Ni5Pt (P-3m1) by revPBE => magnetic moment 0.57 μB/atom
AgF6GaNi (P-31c) by DFT (r2SCAN) => magnetic moment 0.22 μB/atom